crystal & space group & system & method & calculated Eg (direct) [eV] \\
\hline
orthorhombic indium oxide bromide & Pmmn, orthorhombic & using the TlOBr cell parameters & DSH & 4.344 \\
cubic Cu6PbWS8 & F-43m, cubic & - & hybrid DFT (HSE06) & 0.772 \\